Calculations on a Zr monomer on Cu(110) with r²SCAN+rVV10 (remark: the adatom is metastable, as it's lower once it enters or rearranges the surface) yield a shortest distance to an Cu atom at the most stable adsorption site of 2.55 angstrom, a z_ad − z_top(clean) at the lowest-energy site of 1.32 angstrom, a q_Bader at the most stable adsorption site of 1.20 e and an adatom local spin magnetic moment, magnitude, by Hirshfeld analysis at the energetically most favourable site of 0.83 μB.
Calculations on the etch step *RuO + *F → RuOF(g) (the Ru is an adatom, and takes F from the terrace) on Ru(10-10) at a terrace loading of 1.1 F/nm² (A = 0.92 nm² per surface cell) with RPBE//r²SCAN+rVV10 (remark: not checked against measurements; its electronic state is in doubt; r2SCAN+rVV10's magnetism here may be an artefact) yield a reaction energy to the most stable adsorbed product state found of -0.32 eV.
With r²SCAN+rVV10, we obtain for the etch step H2O2(g) → H2O (near the surface, with no covalent bond to it) + O (on the site's own Ge and its neighbour Si), with the surface's Ge-Si (the named bond) parted (the first reaction of H2O2 near the Ge-Si dimer bond of (*Si)2(*SiH)GeH) on Si0.5Ge0.5(100)-(2×1), with one H on each dimer atom (near the site: one Si atom starts bonded to H at 1.49, Ge at 2.38, Ge at 2.39, Ge at 2.44 Å, 1.22 nm² cell) (remark: one random arrangement of the alloy) a ZPE correction to the activation energy from the adsorbed state of -0.05 eV, a zero-point energy correction to the transition-state energy, relative to the separated reactants of -0.01 eV, a ZPE correction to E_ads before reaction of 0.03 eV and a ZPE correction to the reaction energy (separated reactants → product) of 0.04 eV.
Calculations on adsorbed CH3 on Al-terminated NiAl(100) with rev-vdW-DF2 yield a ΔE_ZPE upon adsorption of 0.13 eV, a Bader charge on the adsorbate (net) of -0.75 e, an adsorbate-induced work function change, one adsorbate per 1.0 nm² of 0.06 eV and a highest-frequency harmonic mode of the adsorbate of 2991 cm^-1.
With LAK on r²SCAN geometries, we obtain for an In atom (neighbours O at 2.12, 2.13, 2.13 and 2.15 Å; H at 1.95 Å; nearest metal In at 3.33 Å; 1.95 Å from the defect) at an O vacancy holding one H (charge +1; as H on metal; the missing O was bonded to 4 In; nearest metals In at 2.1 Å, In at 2.1 Å, In at 2.5 Å, In at 2.9 Å and Zn at 3.7 Å) in amorphous phase of In-Ga-Zn-O with 10:1:1 cation stoichiometry (remark: such values missed their lab check, which had only other elements; a learned potential made the glass) a ¹¹⁵In quadrupole coupling C_Q (eQV_zz/h) of 239 MHz and a η (EFG) of 0.57.
Calculations on gaseous W(vtms)(CO)3 (name: tricarbonyl(vinyltrimethylsilane)tungsten) with ωB97M-V//ωB97X-D3(BJ) (remark: not checked against measurements) yield an AEA with rearrangement upon electron attachment of 1.42 eV.
Calculations on WCl5* → WCl4* + Cl* on W-precovered, Si-terminated tetragonal WSi2(112) (18.5 W/nm²) (lateral cell area: 1.24 nm²) with harmonic transition-state theory on rev-vdW-DF2 (remark: this method missed its lab check on clean surfaces' barriers; the layer is metastable; the saddle is mainly another motion than the bond's breaking; may be too fast, as any rise to the separated fragments isn't counted; further bonds break past the saddle) yield a log10 of the reactive sticking coefficient at 300 °C of 0.0.
With r²SCAN+rVV10, we obtain for the reaction Ge-S + H2S → Ge-SH + H-S of one molecule with one Ge-S bond in amorphous GeS2 (at one 2.22 Å bond picked as typical, with the attacked Ge bonded to 4 S, and the leaving S to 2 Ge at an angle of 106° to the bond, with the molecule beside it, before it reacts) (remark: a learned potential made the glass) an atoms-in-molecules (AIM) charge on the Ge undergoing attack of 1.41 e, a QTAIM charge of the leaving S atom of -0.68 e, a partial charge (Bader) on the molecule's S of 0.01 e and a net Bader charge on the transferring H of 0.02 e.
With r²SCAN with semicore states, we obtain for a Ga atom (bonded to 5 O at 1.87 to 2.08 Å) in amorphous GaZnO_x (Ga/Zn = 2/1) (non-defective cell, melt-quench realization 5) (remark: such values missed their lab check; a learned potential made the glass) a nuclear quadrupole coupling constant C_Q of ⁷¹Ga of -21.4 MHz.
With hybrid DFT (HSE06), we obtain for substitutional Ca on the Y site complexed with substitutional F on the O site in cubic O3Y2 [Ia-3] (charge +1, spin 1/2, on the Y site with 6 O at a mean 2.28 Å, about C1 symmetry, nucleus: Y with 6 O at 2.16 to 2.55 Å, 2.55 Å from the atom with the most spin) a N↑ − N↓ in the atom's Voronoi cell of -0.002 electrons, a net s-electron spin within the atom's projector augmented-wave sphere of -0.002 electrons, a p-projected spin magnetization within the atom's PAW sphere of 0.004 electrons, a d-orbital spin population in the atom's PAW sphere of -0.005 electrons and a f-electron spin density integrated over the atomic PAW sphere of 0.004 electrons.
Calculations on aqueous [NbO(C3H2O4)(C3H3O4)(H2O)2] (distorted pentagonal bipyramidal, singlet, ligand bound by 4 carboxyl O, protonated at carboxyl O; ligand, in any protonation state: malonate) with B3LYP-D4/C-PCM with no outer waters yield a largest harmonic wavenumber of 3798 cm^-1.
Calculations on the gas-phase proton-transfer reaction SnClI3 + HI → SnI4 + HCl with transition-state theory with Eckart tunneling on PBE0-D3(BJ)//ωB97X-D3(BJ) (remark: the same calculation in ωB97M-V missed its lab check on rates) yield a log10 of the high-pressure-limit rate constant (cm³ molecule⁻¹ s⁻¹) at 100 °C of -22.4, a log10 of the high-pressure-limit rate constant (cm³ molecule⁻¹ s⁻¹) at 200 °C of -20.5, a log10 of the high-pressure-limit rate constant (cm³ molecule⁻¹ s⁻¹) at 300 °C of -19.3 and a log10 of the high-pressure-limit rate constant (cm³ molecule⁻¹ s⁻¹) at 400 °C of -18.4.
With r²SCAN+rVV10 on rescaled r²SCAN geometries, we obtain for the Ar interstitial in hexagonal CW [P-6m2] (alternative low-energy site, Ar kicks out a host C atom and occupies its site, coordinated by 6 W and 3 C, 0.43 Å from the nearest ideal C position, with host C displaced off-lattice) (remark: not checked against measurements; the small cell strains the interstitial, raising its energy) an energy above the r2SCAN ground-state configuration (Ar coordinated by 6 W and 9 C, host C displaced from its lattice position, ZPE not included) of -0.02 eV.
With r²SCAN+rVV10, we obtain for ferroelectric Pca21-phase Hf0.5Zr0.5O2 with uncompensated V_O (3.12% of O sites) ((001) thin film under -2% epitaxial strain, equal biaxial, one Hf16Zr16O62 SQS supercell, single-domain, Cartesian 1 along the longest lattice vector of the polar cell, 3 along +P with fluorite as the zero of polarization) (remark: not checked against measurements) a piezoelectric strain coefficient d33,f of a clamped thin film, normal to the film plane of -3.29 pm/V.
Calculations on the Ti interstitial in 4H-CSi (4H polytype, charge +4, atom: Ti with 6 C at 1.97 to 2.44 Å and 6 Si at 2.33 to 2.48 Å, part of the defect) with r²SCAN ΔSCF (remark: such values missed their lab check, which had only other elements; less sure, as charge may have moved towards the hole) yield a Ti 2p core-level binding energy shift relative to substitutional Ti on the Si site in charge state 0 of 1.77 eV and a final-state contribution to the Ti 2p core-level shift relative to Ti on the Si site in charge state 0 of -0.32 eV.
Calculations on the ligand transfer F* + SiCl3(CH3) → Cl* + SiFCl2(CH3), which hands Cl to a top In atom (originally bonded to 3 O and 3 F) on fluorinated bixbyite In2O3(111), with 3.4 F per nm² (1.78 nm² cell) with rev-vdW-DF2//r²SCAN+rVV10 (remark: not checked against measurements) yield a reaction energy ΔE = E(separated products) − E(separated reactants) of -0.83 eV, a ΔE from separated reactants to adsorbed products, prior to desorption of -1.28 eV and a product desorption energy of 0.45 eV.
Calculations on the recoil ejection of O from the surface of reconstructed β-Ga2O3(010) surface, free of adsorbates (PKA: O with 3 O–Ga bonds to the surface, depth from topmost atom: 1.53 Å, direction: outward normal, cell: 1.37 nm², temperature: 0 K) with RPBE on r²SCAN geometries (remark: not checked against measurements) yield a rigid dissociation energy for loss of neutral O (no atoms relaxed) of 6.23 eV.
With harmonic transition-state theory on RPBE//rev-vdW-DF2, we obtain for the decomposition of chemisorbed or physisorbed SiCl2F2 to surface-bound SiClF2 and Cl on Si/Ti-terminated Ti5Si3(0001) (remark: the program warned about an electronic state; the barrier may be too low, as DFT didn't follow the whole path; it probably has a faster way to split) a log10 of the forward rate constant in s⁻¹ at 200 °C of 11.4, a log10 of the forward rate constant in s⁻¹ at 300 °C of 11.7, a log10 of the forward rate constant in s⁻¹ at 400 °C of 11.9, a log10 of the reverse rate constant in s⁻¹ at 300 °C, per site at unit coverages of -3.3 and a log10 of the reactive sticking coefficient at 300 °C of 0.0.
Calculations on the reaction Rh(CH2CHCH2)(CO)* → Rh(CO)* + CH2CHCH2* on Al/Rh-terminated RhAl(110) precovered with 4.9 AlCl per nm² (1.01 nm² cell) with r²SCAN+rVV10//rev-vdW-DF2 (remark: the same calculation in rev-vdW-DF2 missed its lab check on clean surfaces' barriers) yield an activation barrier for the back reaction starting from separately adsorbed products of 1.10 eV and a coverage-induced shift of the transition-state energy from its clean-surface value, both relative to the gas phase of -0.69 eV.
With LC-ωPBE-D3(BJ)/SMD//B3LYP-D4, we obtain for the aqueous cleavage of the Ge-H bond of GeH3-H by water (helped by NH3) (3 further explicit waters, etchant at 1 mol/L, direct path with no adduct) (remark: this method missed its lab check; the change with temperature is unreliable; ωB97M-V's barriers for Ge and SiGe are far above those from measured etch rates) a common logarithm of the transition-state theory (TST) rate per bond per second in 1 molar etchant at 80 °C of -10.6.
With optB88-vdW//rev-vdW-DF2, we obtain for decomposition of adsorbed cyclic CH2CH2CH2CH2CH2CH2CH2CH into adsorbed cyclic CH2CH2CH2CH2CH2CH2CHCH plus adsorbed H on θ-CuAl2(101) with Al/Cu termination (remark: the same calculation in rev-vdW-DF2 missed its lab check) an energy barrier for the surface reaction from the adsorbed initial state of 1.19 eV.
With LAK on r²SCAN geometries, we obtain for a Zn atom (bonded to 5 O at 2.01 to 2.16 Å) in amorphous InZnO_x (In/Zn = 1/5) (non-defective cell, melt-quench realization 4) (remark: such values missed their lab check; a learned potential made the glass) a zinc-67 quadrupolar coupling C_Q of 20.5 MHz.
Calculations on gaseous Rh(C4H6) (name: (butadiene)rhodium) with binary-encounter-Bethe (BEB) theory on G0W0 levels//ωB97X-D3(BJ) (remark: not checked against measurements) yield a rate coefficient for ionization by electron impact (Maxwell–Boltzmann distribution, k_BT_e = 2 eV) of 2e-15 m³/s, a rate coefficient for ionization by electron impact (Maxwell–Boltzmann distribution, k_BT_e = 3 eV) of 9.8e-15 m³/s, a rate coefficient for ionization by electron impact (Maxwell–Boltzmann distribution, k_BT_e = 5 eV) of 4.3e-14 m³/s and a rate coefficient for ionization by electron impact (Maxwell–Boltzmann distribution, k_BT_e = 10 eV) of 1.7e-13 m³/s.
Calculations on an M-phase (P21/c) ZrO2 (111) film with 6 layers of metal ions and vacuum on both sides (bare film, 1 Zr replaced by Ti per 49 Å², dopants in the first cation layer) with r²SCAN on r²SCAN+rVV10 geometries (remark: not checked against measurements) yield an E_sol vs. TiO2 (rutile, consumed) and ZrO2 (monoclinic, released) of 0.078 eV per Ti and a change in vacuum-level discontinuity on dopant incorporation (surface near the dopants minus remote surface) of 0.31 eV.